DFT results

cubic AgBi₅Te₈ in F4̄3m
functional: r2SCAN+rVV10
energy of formation: -0.2 eV/atom

tetragonal As₂Sc₂Zr in P4/mbm
functional: DFT-r2SCAN
energy of formation: -1.2 eV/atom

RbTc2F11 in Ibam
functional: DFT-r2SCAN
energy of formation: -2.5 eV/atom

monoclinic CuF₁₁Hf₂ in C2/c
functional: DFT-r2SCAN
energy of formation: -3.3 eV/atom

triclinic C₉H₁₀N₂O₅ in P1̄
functional: r2SCAN+rVV10
energy of formation: -0.5 eV/atom

monoclinic AlCd₂F₈K in P2/m
functional: DFT-r2SCAN
energy of formation: -3.0 eV/atom

rhombohedral Co₈MgZr₃ in R3m
functional: DFT-r2SCAN
energy of formation: -0.2 eV/atom

Ag4Se2F in Cmcm
functional: DFT-r2SCAN
energy of formation: -0.4 eV/atom

monoclinic F₆KNa₂Rh in P2₁/c
functional: DFT-r2SCAN
energy of formation: -2.6 eV/atom

Rb3U2O5F2 in Cmcm
functional: r2SCAN+U
energy of formation: -3.2 eV/atom

triclinic C₂₄H₂₆N₂O₁₈ in P1̄
functional: r2SCAN+rVV10
energy of formation: -0.6 eV/atom

triclinic CrO₃Ti in P1
functional: r2SCAN+U
energy of formation: -2.8 eV/atom

ScMg2Co9 in R-3m
functional: DFT-r2SCAN
energy of formation: 0.0 eV/atom

orthorhombic Ge₂Pr₃Ru₂ in Pbcm
functional: DFT-r2SCAN
energy of formation: -0.6 eV/atom

TaIrSi in P21/m
functional: DFT-r2SCAN
energy of formation: -0.8 eV/atom

BiPtAlO6 in P-31c
functional: DFT-r2SCAN
energy of formation: -1.5 eV/atom

Cs3YAc2Se6 in C2/m
functional: r2SCAN+rVV10
energy of formation: -2.1 eV/atom

monoclinic Ag₇SeTe₃ in Cm
functional: r2SCAN+rVV10
energy of formation: 0.0 eV/atom

tetragonal Cu₆Sb₂Sr in P4/mmm
functional: DFT-r2SCAN
energy of formation: -0.2 eV/atom

CuMn7(PO4)12 in P1
functional: r2SCAN+U
energy of formation: -2.0 eV/atom

trigonal FrIO₆Pt in P312
functional: DFT-r2SCAN
energy of formation: -0.8 eV/atom

triclinic C₁₀H₁₆Cu₂I₂NP in P1̄
functional: r2SCAN+rVV10
energy of formation: -0.1 eV/atom

rhombohedral AgAu₂La₄Pt in R3̄m
functional: DFT-r2SCAN
energy of formation: -0.8 eV/atom

tetragonal F₅NaORb₂Zr in I4mm
functional: DFT-r2SCAN
energy of formation: -3.4 eV/atom